First-principles data

According to RPBE ΔSCF on r2SCAN+rVV10 geometries, a surface Ta atom (bonded to 5 N, and to N of the adsorbate; 0.6 Å below the adsorbate-free surface's top heavy atom) beside intact adsorbed pyrrole on bare cubic TaN(100), distorted (coverage 0.65 per nm²) (remark: its lab check passed, but had no case like this; the thin slab distorts; the surface is metastable, as it has a lower form; the slab is probably too thin, so it may be 0.4 eV off) has a Ta 4f7/2 binding energy shift relative to the substrate peak of -0.18 eV.